First-principles data

ScSi (scandium monosilicide) (Cmcm) (Sc-rich by 0.2 at.%) was studied in r2SCAN + transition-state theory with r2SCAN vibrations (remark: this method missed its lab check on diffusion in compounds; a lower path may exist), where its Arrhenius activation energy at 300 °C of the net-transport (not tracer) diffusivity of Sc (along c) equals 1.97 eV, its log10 of the net-transport (not tracer) diffusivity of Sc in cm²/s at 100 °C (along c) equals -30.4, its log10 of the net-transport (not tracer) diffusivity of Sc in cm²/s at 300 °C (along c) equals -21.1, its log10 of the net-transport (not tracer) diffusivity of Sc in cm²/s at 400 °C (along c) equals -18.6, its prefactor of the net-transport (not tracer) diffusivity of Sc (along c) equals 0.0002 cm²/s and its activation volume of the net-transport (not tracer) diffusivity of Sc (along c) equals 0.29 atomic volumes.